Simulation summary

r²SCAN run on Sr2Pb4Sb3As in Cm finished: aggregate shear-wave velocity V_S = 1.606 km/s, Debye characteristic temperature from elastic data = 163.2 K